{"formula": "Mo3SiB2", "sg": "No. 119", "xc": "DFT-r2SCAN", "theoretical VBM–CBM gap [eV]": 0.00}
{"formula": "CsRh48Te8", "sg": "No. 99", "xc": "r²SCAN+rVV10", "theoretical VBM–CBM gap [eV]": 0.00}
{"formula": "Nb2In5", "sg": "No. 127", "xc": "DFT-r2SCAN", "theoretical VBM–CBM gap [eV]": 0.00}
{"formula": "cubic spinel ZnAl2S4", "xc": "DFT-HSE06", "theoretical VBM–CBM gap [eV]": 3.44, "lab value": "band gap = 3.42 eV (spinel)"}